DFT results

When a Zn atom (bonded to 3 O; to 4 O without the defect; 3.58 Å from the defect) at an O vacancy holding one H (charge -1; as H on metal; the missing O was bonded to 1 Ga and 3 Zn; nearest metals Zn at 1.6 Å, Zn at 2.2 Å, Zn at 2.2 Å, Ga at 2.3 Å and Zn at 3.3 Å) in Ga-Zn-O in the amorphous phase (Ga:Zn at. ratio 1:5) is calculated with r²SCAN (remark: such values missed their lab check; a learned potential made the glass; it may ionize in a larger cell; metals trap two of the electrons, and in HSE06 such forms are almost never as stable as charge +1), the quadrupole coupling C_Q of ⁶⁷Zn is 19.0 MHz and the field-gradient asymmetry η is 0.43.